First-principles data

When YLu2F9 (P-3m1, #164) is calculated with DFT-PBEsol, the electron band mass is 0.53 m_e.
When NaLiTa2O6 (R3, #146) is calculated with vdW-DF (remark: doubtful), the electron band mass is 0.86 m_e.
When a sheet of ordered Sb2Se1.5Te1.5 (+4.5% in-plane biaxial strain) is calculated with LAK, the electron band mass is 0.15 m_e.
We ran DFT (LDA) on CdHgI4 (P-4m2) and found that its electron band mass is 0.20 m_e.
We ran rev-vdW-DF2 on Sr2ZrSnO6 (I4/m) and found that its electron band mass is 0.52 m_e.
We ran DFT-PBE on a sheet of InGaSe2 (-1.5% biaxial strain in its plane) and found that its electron band mass is 0.16 m_e.
When lithium zinc antimonide (LiZnSb) (P63mc, #186) (uniaxial strain ε = +1.2% along [010]) is calculated with AM05+U, the electron band mass is 0.31 m_e.
When In4GaP5 (Imm2) (-3.6% uniaxial strain along [001]) is calculated with DFT (LDA), the electron band mass is 0.06 m_e.
We ran PBE+D3(BJ) on InGa7Se7S (P3m1, #156) (sheared by +2.25% between the [1-100] and [0001] axes) and found that its electron band mass is 0.12 m_e.
When a sheet of MgSnS2 is calculated with GLLB-SC, the electron band mass is 0.31 m_e.
We ran DFT-r2SCAN on cesium magnesium tribromide (CsMgBr3) (P63/mmc, #194) (lattice parameters set to CsCdBr3 values) and found that its electron band mass is 0.33 m_e.
We ran optB88-vdW on SrH4O3 (Pmc21, #26) ((100)-plane biaxial strain: -1.6%) and found that its electron band mass is 0.48 m_e.
Experimentally, TiO2 (I41/amd) has an electron mass of 1 m_e (anatase, smallest effective mass, slightly oxygen-deficient). When anatase titania is calculated with GFN1-xTB (tight binding) (remark: doubtful), the electron band mass is 1.04 m_e.
We ran DFT-PBEsol on SnWO5 (Pm, #6) ((001)-plane biaxial strain: +1%) (remark: doubtful) and found that its electron band mass is 0.48 m_e.
We ran WC on a sheet of ZrSSe (+0.8% in-plane biaxial strain) and found that its electron band mass is 0.43 m_e.
When GaAl2As3 (Cm, #8) (Cm-ordered, unlike-pair fraction 39%) is calculated with DFT-PBE, the electron band mass is 0.08 m_e.